formula  symmetry  case  expt.  functional  remark  highest spin magnetic moment among all atomic sites [Bohr magnetons]
Rb2ClI  P4/mmm  S substituting for Cl, 1 in 8  -  PBEsol  doubtful  0.390
rhombohedral iron(III) oxide  R-3c, no. 167  -  Fe2O3 (α, corundum, R-3c): ordered moment = 5 μB (for Fe, approximate, neutron diffraction)  PBE+U  -  4.222
Ga4Se3S  P3m1  Fe substituting for Ga (site 4 of 4), under +2% of biaxial strain in the (0001) plane, 1 in 16  -  PBE+D3(BJ)  -  2.734
cubic ordered AlAs0.25P0.75  P-43m, no. 215  neutral aluminum antisite on the phosphorus site, 32-atom cell  -  PBE  -  0.164